{"compound": "Al4N2PSb", "space_group": "Amm2", "method": "r2SCAN", "ΔHf [eV per atom]": -0.60}
{"compound": "CGe11Si2", "space_group": "R3m", "method": "PET-OMat-S (machine-learned potential)", "ΔHf [eV per atom]": 0.20}
{"compound": "Mn3Fe2Ni", "space_group": "P3m1", "method": "LDA", "remark": "doubtful: it includes the strain energy of another functional's geometry", "ΔHf [eV per atom]": 0.64}
{"compound": "NiAgCu2Al6", "space_group": "P3m1", "method": "PBEsol", "ΔHf [eV per atom]": -0.25}
{"compound": "ZrNbS4", "space_group": "P2/m", "method": "LDA", "remark": "doubtful: it includes the strain energy of another functional's geometry", "ΔHf [eV per atom]": -1.40}
{"compound": "YC", "space_group": "F-43m", "method": "RPA@r2SCAN", "ΔHf [eV per atom]": 0.39}
{"compound": "Hf2Nb3CrN6", "space_group": "P3m1", "method": "PBEsol", "ΔHf [eV per atom]": -1.28}
{"compound": "Ga5Al3N5As3", "space_group": "Pm", "method": "PET-OMat-S (machine-learned potential)", "ΔHf [eV per atom]": -0.02}